- KRh2SbAs (space group I4mm): r2SCAN meta-GGA density of states at the Fermi energy including spin-orbit interaction 0.31 per eV per atom
- monoclinic Zr₂RhAs (space group P2₁/m): r2SCAN meta-GGA colour parameter L* 74, CIELAB a* (+ red, − green) 1, color parameter b* 0.00, C* 1
- trigonal NaLiNb₂Se₄ (space group P3̄m1): r2SCAN shifted to the HSE06 gap long-wavelength limit of the optical refractive index n_∞ 3.43, clamped-ion dielectric permittivity ε(∞) 11.8, 589 nm refractive index 4.81, optical anisotropy Δn in the long-wavelength limit 0.808, birefringence at 589 nm 1.721, direct absorption onset at α = 1 μm⁻¹ 1.59 eV
- monoclinic Tb₂RuGe₂ (space group C2/m): r2SCAN meta-GGA enthalpy of formation -0.88 eV per atom
- cubic La₁₂InSi₆ (space group Im3̄): r2SCAN meta-GGA DOS at E_F 0.46 per eV per atom
- tetragonal Fr₂MgH₄ (space group I4/mmm): r2SCAN meta-GGA mean atoms-in-molecules (AIM) basin volume for Fr 40.7 Å^3, mean atoms-in-molecules (AIM) basin volume for Mg 6.5 Å^3, mean atoms-in-molecules (AIM) basin volume for H 14.0 Å^3
- monoclinic Cr₂Ni₆Pd (space group C2/m): r2SCAN meta-GGA slope of ln(magnetic moment) vs. ln(volume) 2.19, modulus of hydrostatic compression 188 GPa
- orthorhombic CaZnSb₂ (space group Pnma): r2SCAN+rVV10 ρλ along the worst axis 304 ×10⁻¹⁶ Ω m²
- orthorhombic MgCoNi (space group Imma): r2SCAN meta-GGA Co 3d orbital occupancy per atom 7.8, E_F-referenced center of mass of the occupied Co 3d partial DOS -2.75 eV, Ni 3d orbital occupancy per atom 8.9, E_F-referenced center of mass of the occupied Ni 3d partial DOS -2.09 eV
- triclinic Co₂CrV₃(PO₄)₆ (space group P1): HSE06 hybrid DFT largest unsigned sphere-projected magnetic moment among cobalt sites 2.71 μ_B, largest unsigned sphere-projected magnetic moment among chromium sites 2.41 μ_B, largest unsigned sphere-projected magnetic moment among vanadium sites 1.50 μ_B
- Sr8MgPd2 (space group C2/m): r2SCAN meta-GGA mean atoms-in-molecules (AIM) charge on Sr 0.93 e, mean atoms-in-molecules (AIM) charge on Mg -2.21 e, mean atoms-in-molecules (AIM) charge on Pd -2.61 e
- monoclinic FeSn₂(BO₃)₂ (space group C2/m): r2SCAN+U+rVV10 mean atoms-in-molecules (AIM) charge on Fe 1.53 e, mean atoms-in-molecules (AIM) charge on Sn 1.41 e, mean atoms-in-molecules (AIM) charge on B 2.39 e, mean atoms-in-molecules (AIM) charge on O -1.52 e
- monoclinic Cu₇Mn₁₁O₂₄ (space group C2/m): r2SCAN+U magnetic moment 0.86 Bohr magnetons per atom
- orthorhombic La₃Rh₄Ge₄ (space group Immm): r2SCAN meta-GGA first-neighbor distance r(Rh–Ge) 2.46 Å, first-neighbor distance r(La–Rh) 3.18 Å, first-neighbor distance r(La–Ge) 3.19 Å
- Mg2Ag3Au3 (space group Immm): r2SCAN meta-GGA density of states at the Fermi energy including spin-orbit interaction 0.28 per eV per atom
- rhombohedral CrHf₃S₆ (space group R3̄): r2SCAN meta-GGA principal component of the electric field gradient at the chromium site -0.41 ×10²¹ V/m², asymmetry parameter η of the Cr EFG tensor 0.00, magnitude of the Cr quadrupole coupling constant 1.47 MHz, highest Cr NQR frequency 0.736 MHz, principal component of the electric field gradient at the sulfur site 2.59 ×10²¹ V/m², asymmetry parameter η of the S EFG tensor 0.77
- rhombohedral Tl₃La₃NpS₈ (space group R3̄m): r2SCAN+rVV10 first-neighbor distance r(Np–S) 2.71 Å, first-neighbor distance r(La–S) 2.87 Å, first-neighbor distance r(Tl–S) 3.24 Å
- Y3Pt3Si2 (space group Pnma): r2SCAN meta-GGA enthalpy of formation -1.28 eV per atom
- tetragonal ZrTi₂AgN (space group P4/mmm): r2SCAN meta-GGA first-neighbor distance r(Ti–N) 2.07 Å, first-neighbor distance r(Zr–N) 2.24 Å, first-neighbor distance r(Zr–Ag) 2.93 Å
- Ca3Mg7Sn4 (space group C2/m), 119Sn Mössbauer spectrum: r2SCAN meta-GGA mean IS (vs. CaSnO₃ or SnO₂) 1.84 mm/s
- orthorhombic Y₂Fe₃Rh₂B₄ (space group Fmmm): r2SCAN meta-GGA average volume per atom 12.3 Å3/atom
- triclinic Na₄CoO₄ (space group P1̄): r2SCAN+U dE_g/dP -10.4 meV/GPa, calculated hydrostatic deformation potential of the gap (dE_g/dlnV) 0.59 eV, calculated logarithmic volume derivative of the minimum direct bandgap 0.59 eV, slope of ln(magnetic moment) vs. ln(volume) 0.02, modulus of hydrostatic compression 56.9 GPa
- tetragonal Zr₆TiNb (space group I4/mmm): r2SCAN meta-GGA Zr 4d orbital occupancy per atom 3.1, E_F-referenced center of mass of the occupied Zr 4d partial DOS -1.31 eV, Ti 3d orbital occupancy per atom 2.8, E_F-referenced center of mass of the occupied Ti 3d partial DOS -1.09 eV, Nb 4d orbital occupancy per atom 4.4, E_F-referenced center of mass of the occupied Nb 4d partial DOS -1.41 eV
- monoclinic C₁₀H₁₀Cl₂CuN₂ (space group P2₁/c): r2SCAN+rVV10 electron density-of-states effective mass 15 m_e, effective density of states for electrons at T = 300 K 1.4e+21 cm⁻³, separation between the lowest conduction band and the next one of the same spin 0.00 eV, hole effective mass 15 m_e, valence-band density-of-states effective mass 8.4 m_e, valence band effective density of states N_v at 300 K 6.1e+20 cm⁻³
- monoclinic Rb₃GdBr₂Cl₄ (space group C2): r2SCAN+rVV10 shifted to the HSE06 gap direct absorption onset at α = 1 μm⁻¹ 5.90 eV, calculated energy difference ΔE (absorption onset minus band gap) 0.06 eV, direct absorption onset at α = 10 μm⁻¹ 7.38 eV, direct-transition absorption coefficient α(589 nm) 0.00 per μm, ideal solar cell efficiency for a 0.5 μm thick absorber with direct absorption only 0.0 %
- tetragonal LaSc₂Mg₃ (space group P4/mmm): r2SCAN meta-GGA La-5d N(E_F) per eV per La atom 1.58, La-4f N(E_F) per eV per La atom 0.13, Sc-3d N(E_F) per eV per Sc atom 1.13
- tetragonal La₂YP₃ (space group I4/mmm): r2SCAN+rVV10 reflectance trough wavelength 510 nm, reflectivity at the bottom of the spectral dip 31 %
- rhombohedral Tl₆PaCl₁₂ (space group R3̄): r2SCAN+rVV10 ρλ along the worst axis 785 ×10⁻¹⁶ Ω m², spin polarization of the current -95 %
- orthorhombic TiRuAl (space group Cmcm): r2SCAN meta-GGA bulk modulus K 177 GPa
- orthorhombic Sc₃SbO₇ (space group Cmcm): r2SCAN meta-GGA Sc 3d orbital occupancy per atom 1.1, centre of gravity of the occupied Sc 3d states with respect to the top of the valence band -2.63 eV, Sb 5s orbital occupancy per atom 0.6, centre of gravity of the occupied Sb 5s states with respect to the top of the valence band -8.25 eV, Sb 5p orbital occupancy per atom 1.0, centre of gravity of the occupied Sb 5p states with respect to the top of the valence band -5.10 eV
- monoclinic Fe₂PtCl₈ (space group C2/m): r2SCAN+U+rVV10 first-neighbor distance r(Fe–Cl) 2.14 Å, first-neighbor distance r(Pt–Cl) 2.31 Å
- orthorhombic Hf₂Si (space group Pnma): r2SCAN meta-GGA interband imaginary permittivity ε″ at 0.5 eV 45, interband imaginary permittivity ε″ at 0.75 eV 37, interband imaginary permittivity ε″ at 1 eV 36, interband imaginary permittivity ε″ at 1.25 eV 31, interband imaginary permittivity ε″ at 1.5 eV 30, interband imaginary permittivity ε″ at 2 eV 22